First-principles data

α-quartz SiO2 in P3221, B on Si's site next to interstitial H, charge +1, spin 1/2, about C1 symmetry, nucleus: O with 2 Si at 1.60 to 1.64 Å, 2.63 Å from the atom with the most spin by HSE06 (remark: HSE06, which gave the structure, may spread the hole too far) -> ¹⁷O A-tensor eigenvalue of smallest magnitude -2.31 MHz, oxygen-17 hyperfine interaction tensor eigenvalue with the middle absolute value -2.41 MHz, ¹⁷O principal hyperfine coupling constant (largest in magnitude) -23.8 MHz, core contribution to the ¹⁷O Fermi contact term 5.69 MHz
m-HfO2, defect pair of a N interstitial and a H interstitial, charge +1, spin 1/2, about C1 symmetry, nucleus: O with 1 N at 1.35 Å and 3 Hf at 2.17 to 2.33 Å, 1.35 Å from the atom with the most spin by HSE06 (remark: this charge is never the stable one) -> ¹⁷O A-tensor eigenvalue of smallest magnitude 10.7 MHz, oxygen-17 hyperfine interaction tensor eigenvalue with the middle absolute value 14.5 MHz, ¹⁷O principal hyperfine coupling constant (largest in magnitude) -86.7 MHz, core contribution to the ¹⁷O Fermi contact term 25.5 MHz
alpha-Al2O3 in #167, defect pair of a missing O atom and a C-for-O substitution, charge +1, spin 1/2, about C1 symmetry, nucleus: O with 4 Al at 1.86 to 1.98 Å, 2.79 Å from the atom with the most spin by HSE06 -> ¹⁷O A-tensor eigenvalue of smallest magnitude -18.0 MHz, oxygen-17 hyperfine interaction tensor eigenvalue with the middle absolute value -18.0 MHz, ¹⁷O principal hyperfine coupling constant (largest in magnitude) -33.4 MHz, core contribution to the ¹⁷O Fermi contact term 3.68 MHz
ZnO, Ag-for-Zn substitution, charge +1, spin 1, about Cs symmetry, nucleus: O with 3 Zn at 2.02 Å and 1 Ag at 2.13 Å, 2.13 Å from the atom with the most spin, mean of 2 alike by HSE06 -> ¹⁷O A-tensor eigenvalue of smallest magnitude 4.09 MHz, oxygen-17 hyperfine interaction tensor eigenvalue with the middle absolute value 7.03 MHz, ¹⁷O principal hyperfine coupling constant (largest in magnitude) -89.4 MHz, core contribution to the ¹⁷O Fermi contact term 28.6 MHz
HfZrO4 in #7, N-for-O substitution, polar orthorhombic phase, Hf and Zr in alternate (001) planes, charge +2, spin 1/2, on the O site with 2 Hf and 1 Zr at a mean 2.11 Å, about C1 symmetry, nucleus: O with 2 Zr at 2.05 to 2.16 Å and 1 Hf at 2.10 Å, 2.57 Å from the atom with the most spin by HSE06 -> ¹⁷O A-tensor eigenvalue of smallest magnitude -4.17 MHz, oxygen-17 hyperfine interaction tensor eigenvalue with the middle absolute value -4.51 MHz, ¹⁷O principal hyperfine coupling constant (largest in magnitude) -20.9 MHz, core contribution to the ¹⁷O Fermi contact term 4.42 MHz
zircon-type HfSiO4, missing Si atom, charge -3, spin 1/2, about Cs symmetry, nucleus: O with 2 Hf at 2.05 to 2.13 Å and 1 O at 2.22 Å, with the most spin by HSE06 (remark: this charge is never the stable one) -> ¹⁷O A-tensor eigenvalue of smallest magnitude 60.1 MHz, oxygen-17 hyperfine interaction tensor eigenvalue with the middle absolute value 62.4 MHz, ¹⁷O principal hyperfine coupling constant (largest in magnitude) -330 MHz, core contribution to the ¹⁷O Fermi contact term 112 MHz
Si2N2O in Cmc21, Fe on Si's site, charge -1, spin 5/2, about C1 symmetry, nucleus: O with 1 Si at 1.58 Å and 1 Fe at 1.82 Å, 1.82 Å from the atom with the most spin by HSE06 -> ¹⁷O A-tensor eigenvalue of smallest magnitude -12.5 MHz, oxygen-17 hyperfine interaction tensor eigenvalue with the middle absolute value -14.4 MHz, ¹⁷O principal hyperfine coupling constant (largest in magnitude) -18.6 MHz, core contribution to the ¹⁷O Fermi contact term 4.35 MHz
monoclinic ZrO2 in P21/c, Ge on Zr's site, charge -1, spin 1/2, about C1 symmetry, nucleus: O with 3 Zr at 2.10 to 2.17 Å, 2.57 Å from the atom with the most spin by HSE06 (remark: this charge is never the stable one) -> ¹⁷O A-tensor eigenvalue of smallest magnitude -47.7 MHz, oxygen-17 hyperfine interaction tensor eigenvalue with the middle absolute value -47.9 MHz, ¹⁷O principal hyperfine coupling constant (largest in magnitude) -75.3 MHz, core contribution to the ¹⁷O Fermi contact term 6.90 MHz
bixbyite In2O3 in Ia-3, N on O's site, charge +3, spin 1, about C1 symmetry, nucleus: O with 4 In at 2.06 to 2.30 Å, 3.22 Å from the atom with the most spin by HSE06 -> ¹⁷O A-tensor eigenvalue of smallest magnitude 0.00 MHz, oxygen-17 hyperfine interaction tensor eigenvalue with the middle absolute value -0.04 MHz, ¹⁷O principal hyperfine coupling constant (largest in magnitude) -6.17 MHz, core contribution to the ¹⁷O Fermi contact term 1.63 MHz